When a Ge_{Ga}-Li_{Ga} pair in wurtzite GaN (charge +1, spin 1, about C1 symmetry, nucleus: Ga with 4 N at 1.93 to 1.95 Å, 1.95 Å from the atom with the most spin) is calculated with r²SCAN on HSE06 geometries, the ⁶⁹Ga nuclear quadrupole coupling eQV_zz/h is 13.1 MHz and the ∫(ρ↑ − ρ↓) dV over the atom's Voronoi cell is -0.006 electrons.
When the reaction in which aqueous H2O2 retains its O–O bond while splitting the Hf–N bond of a HfF3-NH2 cluster mimicking an oxidized hafnium nitride surface (3 further explicit waters, etchant at 1 mol/L, a path on which the metal first binds the new group) is calculated with PBE0-D3(BJ)/SMD//B3LYP-D4 (remark: this method missed its lab check; the metal has fewer neighbors than in many solids, so may react far more easily than its film; the metal may hold too few waters; ωB97M-V's barriers on metals are below measured ones), the effective activation Gibbs energy at 25 °C (maximum rise above the lowest preceding minimum, reactants included) is 51.6 kJ mol⁻¹ and the lg(k/s⁻¹) per bond from Eyring theory at 25 °C and c(etchant) = 1 mol/L is 3.8.
When substitutional C on an O site near the amorphous SiO2/amorphous InGaZnO4 interface (6.7 Å into the amorphous InGaZnO4 from interface 2) is calculated with DFT-HSE06 (remark: one site in one model; shallow levels aren't counted; includes a wider rearrangement of the stack; its depth differs with its charge), the stable charge q between the valence and conduction band edges of a-InGaZnO4 is 6 e.
When an O_{i} center in ferroelectric orthorhombic HfO2 (net spin 0 μB at charge 0 and 1 μB at charge -1) is calculated with HISS (remark: a lower electronic state was found; one charge is never the lowest (negative U); from an extrapolated curve; such barriers missed their lab check, and real ones can be far lower), the classical barrier for electron capture at charge state 0 (configuration-coordinate diagram) is 0.08 eV, the Marcus activation energy for electron capture by the defect in charge state 0 is 0.02 eV and the Marcus activation energy for hole capture by the defect in charge state -1 is 0.01 eV.
When the gas-phase reaction Ir(C5Me5)(chd) → Ir(chd) + C5Me5 (chd: 1,3-cyclohexadiene) is calculated with a collision-limit estimate on CCSD(T)//PBE0-D3(BJ) (remark: not checked against measurements), the log10 of the upper limit to the high-pressure-limit rate constant (s⁻¹) at 200 °C is -37.5, the log10 of the upper limit to the high-pressure-limit rate constant (s⁻¹) at 300 °C is -27.3 and the log10 of the upper limit to the high-pressure-limit rate constant (s⁻¹) at 400 °C is -20.1.
We ran rev-vdW-DF2 on AlI3 on the Al/Cu-terminated η2-CuAl(001) surface, with a the longest and b the shortest cell axis and found that its ΔZPVE on adsorption is 0.01 eV, its q_ads (Bader) is -0.42 e, its adsorbate-induced work function change, one adsorbate per 1.23 nm² is 0.59 eV and its maximum harmonic vibrational wavenumber of the adsorbate is 353 cm⁻¹.
We ran DD-PBE0 on HSE06 geometries on a S_{O} center in α-quartz GeO2 (space group P3_121, no. 152) (charge +1, spin 1/2, about C1 symmetry, nucleus: Ge with 3 O at 1.72 Å and 1 S at 2.26 Å, 2.26 Å from the atom with the most spin, mean of 2 alike) (remark: a lower, rearranged state exists; the isotropic part lacks core polarization) and found that its isotropic hyperfine coupling A_iso of the ⁷³Ge nucleus is 9.53 MHz and its anisotropic ⁷³Ge hyperfine coupling constant b (A∥ = a + 2b) is 0.56 MHz.
We ran LAK on r²SCAN geometries on an In atom (bonded to 6 O; 3.32 Å from the defect) at interstitial H (charge -1; as a hydroxyl; nearest metals In at 2.5 Å, Ga at 2.6 Å, In at 2.6 Å, In at 2.7 Å and In at 3.3 Å) in amorphous In-Ga mixed oxide with a molar In-to-Ga ratio of 2:1 (remark: such values missed their lab check, which had only other elements; a learned potential made the glass; metals trap two of the electrons, and in HSE06 such forms are almost never as stable as charge +1) and found that its C_Q(¹¹⁵In) is 114 MHz.